DFT-HSE06 gives Fe on the Al site (FeAl) in α-Al2O3 (charge -2, spin 3/2, about C3 symmetry, nucleus: Al with 6 O at 1.80 to 2.09 Å, 2.76 Å from the atom with the most spin, mean of 3 alike) a quadrupole coupling eQVzz/h of ²⁷Al of -3.22 MHz, a field-gradient asymmetry η of 0.82, a net spin on the atom (in its Voronoi cell) of -0.001 electrons and a net p spin on the atom (in its PAW sphere) of -0.001 electrons.